At the DFT-r2SCAN level, the (0001) surface of ZrTi3CrMn3Fe4 (space group R3m) shows a surface energy of 2.4 J/m². At the DFT-r2SCAN level, the (100) surface of ScMoO4F (space group Pnma) shows a surface energy of 0.4 J/m². According to DFT-r2SCAN, hexagonal Fe1 Hf1 P1(11-21) surface (space group P-62m, #189) has a surface energy of 1.8 J/m². According to DFT-r2SCAN, tetragonal As1 Cr1 O3 Sc1 Sr2(201) surface (space group P4/nmm, #129) (remark: perhaps lowered by a distortion) has a surface energy of 1.0 J/m². At the r²SCAN+U level, orthorhombic Cu1 Lu1 O3(010) surface (space group Pna21, #33) shows a surface energy of 1.0 J/m². At the DFT-r2SCAN level, the (100) surface of PaRu3B (space group Pm-3m) shows a surface energy of 2.4 J/m². According to DFT-r2SCAN, titanium dioxide-II(010) surface (space group Pbcn, #60) has a surface energy of 1.1 J/m². In experiments on TiO2 (rutile, P42/mnm), the mean surface energy is 2.2 J/m² (anhydrous surface). At the r²SCAN+D4 level, the (012) face of orthorhombic BiSb (bismuth antimonide) (space group Pmma, #51) shows a surface energy of 0.4 J/m². According to DFT-r2SCAN, tetragonal B2 Nb1 W1(001) surface (space group I41md, #109) has a surface energy of 3.0 J/m². According to DFT-r2SCAN, tetragonal Fe1 Mn2 Ru1(001) surface (space group I4/mmm, #139) has a surface energy of 2.4 J/m². At the DFT-r2SCAN level, the (103) face of tetragonal CO2 (carbon dioxide) (space group P42/mnm, #136) shows a surface energy of 0.1 J/m². According to DFT-r2SCAN, the (111) surface of TiH (space group Fm-3m) has a surface energy of 1.7 J/m². According to r²SCAN+rVV10, the (001) surface of BiSbOSeS (space group P4/nmm) has a surface energy of 0.3 J/m². According to DFT-r2SCAN, tetragonal Ba3 S6 Ti2(001) surface (space group I4/mmm, #139) has a surface energy of 0.3 J/m². According to DFT-r2SCAN, the (11-20) surface of MnFe5 (space group P63mc) has a surface energy of 1.9 J/m². At the DFT-r2SCAN level, monoclinic Bi3 Ir3 O14 Rh1 Zr1(110) surface (space group C2/m, #12) shows a surface energy of 1.1 J/m². At the r²SCAN+rVV10 level, the (100) surface of Mn2NbSi (space group Fm-3m) shows a surface energy of 2.0 J/m². According to DFT-r2SCAN, the (10-17) face of rhombohedral Sr3N2 (strontium nitride) (space group R-3c, #167) (remark: may be polar) has a surface energy of 0.8 J/m². According to DFT-r2SCAN, the (110) surface of CoSbTe (space group Pmn21) (no spin) has a surface energy of 0.7 J/m². At the DFT-r2SCAN level, the (213) face of tetragonal Mg2SiO4 (magnesium orthosilicate) (space group I4/mmm, #139) (remark: perhaps lowered by a distortion) shows a surface energy of 0.5 J/m². According to r²SCAN+rVV10, tetragonal Ba5 Bi2 O2(101) surface (space group P4/mmm, #123) has a surface energy of 0.6 J/m². According to DFT-r2SCAN, the (100) surface of BaCo8RuSi4 (space group I4/mcm) (remark: perhaps lowered by a distortion) has a surface energy of 1.7 J/m². According to DFT-r2SCAN, monoclinic Ba2 Mn2 O5(112) surface (space group C2, #5) (remark: may be polar) has a surface energy of 1.0 J/m². According to DFT-r2SCAN, orthorhombic Al1 Mn6 Rh1(011) surface (space group Amm2, #38) has a surface energy of 1.6 J/m². At the DFT-r2SCAN level, the (101) surface of BeB9O13(OH)3 (space group P1) shows a surface energy of 0.6 J/m². At the DFT-r2SCAN level, the (11-23) surface of Zr2Ti6CrMn6Fe9 (space group R-3m) shows a surface energy of 2.4 J/m². According to DFT-r2SCAN, cubic Au3 Os5 Ta12 W12(321) surface (space group Im-3, #204) has a surface energy of 3.1 J/m². According to r²SCAN+rVV10, tetragonal Bi6 Ca15 Cr1 Mn2 N6(102) surface (space group P4/mmm, #123) has a surface energy of 1.1 J/m². At the DFT-r2SCAN level, tetragonal Cu1 Ni3 Pd2(001) surface (space group P4/mmm, #123) shows a surface energy of 1.8 J/m². According to DFT-r2SCAN, the (111) surface of Co2VSi (space group Fm-3m) has a surface energy of 2.7 J/m². At the DFT-r2SCAN level, hexagonal Ge1 La1 Li1(10-10) surface (space group P63mc, #186) shows a surface energy of 0.9 J/m². At the r²SCAN+rVV10 level, tetragonal Fe8 Nb1 Sc1 Zr2(100) surface (space group P-4m2, #115) shows a surface energy of 2.7 J/m².